Simulation summary

Formula & System & Method & Remark & E_seg (best site, relative to the matching site in bulk RuAl, negative if bound) [eV] \\
\hline
substitutional Ru on Al sites at the Σ3 (111)[1-10] STGB in CsCl-structured RuAl & boundary loaded with 1.62 solute atoms per nm² & RPBE & not checked against measurements & -0.52 \\